Computed values

| formula | system | functional | remark | result |
|---|---|---|---|---|
| clean wurtzite ZnO(10-10) surface | etch step HBr(g) → Br (on 1 Zn) + H (on 1 O) (HBr splitting its H-Br bond, starting over Zn and O), periodic slab with a lateral area of 1.34 nm² | r2SCAN+rVV10 | - | highest occupied level of the slab relative to the vacuum level before reaction -5.91 eV; vacuum-referenced lowest unoccupied eigenvalue of the slab prior to the step -4.68 eV; change in outward dipole moment per cell from the initial surface to the adsorbed products -0.40 e Å |
| anatase TiO2(001) bearing 4.7 terminal OH groups per nm², after uptake of 1.6 HCl per nm² | lateral cell area of 1.28 nm² | HSE06//r2SCAN+rVV10 | - | E_HOMO of the slab (vs. vacuum level) -7.95 eV; LUMO energy of the slab with respect to the vacuum level -4.63 eV |
| initially bare monoclinic ZrO2(-111), after adsorbing 3.0 HBr per nm² | 1.33 nm² cell | r2SCAN+rVV10 | a rebuilt layer, which a real surface needn't reach | E_HOMO of the slab (vs. vacuum level) -7.06 eV; LUMO energy of the slab with respect to the vacuum level -3.28 eV |
| fluorinated monoclinic HfO2(001), with 7.6 bridging F per nm², after adsorbing 5.7 HF per nm² | 1.05 nm² cell | r2SCAN+rVV10 | a rebuilt layer, which a real surface needn't reach; the starting surface has a lower form | E_HOMO of the slab (vs. vacuum level) -7.93 eV; LUMO energy of the slab with respect to the vacuum level -3.29 eV |